First-principles data

## Ti2NbB6 (R-3m)
DFT-PBE results
remark: doubtful: it includes the strain energy of another functional's geometry
alloy formation enthalpy from the P6/mmm parent compounds TiB2 and NbB2: -16.65 meV/atom